compound & symmetry & case & theory & plasma energy of the free electrons [eV] \\
\hline
Hf$_3$P & P4$_2$/n, No. 86 & - & r²SCAN, from the optical spectrum & 1.73 \\
cubic antiperovskite AuCa3N & - & - & r²SCAN, from the optical spectrum & 3.50 \\
Sc$_4$BiS$_2$ & Cmcm, No. 63 & - & r²SCAN, from the optical spectrum & 2.10 \\
Ni3C & R-3c & wavelength: 633, thickness: 10 & PBEsol, from the optical spectrum & 3.70 \\
YMn4Ga4Al4 & I4/mmm, no. 139 & - & r²SCAN, from the optical spectrum & 3.71 \\
YCo$_2$Si$_2$ & I4/mmm, No. 139 & - & r²SCAN+rVV10, from the optical spectrum & 4.10 \\
Ho$_2$FeAl$_3$ & R-3m, No. 166 & - & r²SCAN+rVV10, from the optical spectrum & 4.01 \\
TiP & Fm-3m, No. 225 & wavelength: 633, thickness: 10 & r²SCAN, from the optical spectrum & 5.80 \\
Co$_2$TaAl & Fm-3m, No. 225 & - & r²SCAN, from the optical spectrum & 3.25 \\
Sc$_4$BS$_3$ & Cmmm, No. 65 & - & r²SCAN, from the optical spectrum & 3.71 \\
CaAu$_2$ & Imma, No. 74 & - & r²SCAN+rVV10, from the optical spectrum & 5.37 \\
Ca$_3$ZnAl & Cmcm, No. 63 & - & r²SCAN, from the optical spectrum & 2.97 \\
Zr2CuSb3 & P-4m2 & wavelength: 830, thickness: 10 & r²SCAN+rVV10, from the optical spectrum & 3.62 \\
La$_3$Ni$_2$Ga$_3$ & C2/m, No. 12 & - & r²SCAN, from the optical spectrum & 2.30 \\
Sc$_5$As$_4$S & Immm, No. 71 & - & r²SCAN, from the optical spectrum & 3.51 \\
MnPt$_5$ & Cmmm, No. 65 & - & r²SCAN, from the optical spectrum & 5.43 \\
Sr$_3$Pd$_2$Au$_3$ & Cmcm, No. 63 & wavelength: 633, thickness: 10 & PBEsol, from the optical spectrum & 3.08 \\
Fe2CoSn3 & Cmmm & - & r²SCAN, from the optical spectrum & 5.21 \\
Y$_5$Se$_7$ & C2/m, No. 12 & - & r²SCAN+rVV10, from the optical spectrum & 2.04 \\
Heusler Pd$_2$MnSb & - & - & r²SCAN, from the optical spectrum & 5.24 \\
Ti$_8$Rh$_7$Al$_{15}$ & Imm2, No. 44 & - & r²SCAN, from the optical spectrum & 1.37 \\
Rh$_4$Cu & R-3m, No. 166 & - & r²SCAN, from the optical spectrum & 7.54 \\
alpha-Co$_3$Sn$_2$ & - & - & r²SCAN, from the optical spectrum & 3.59 \\
BaPt2Sb2 & C2/m & - & r²SCAN+rVV10, from the optical spectrum & 4.11 \\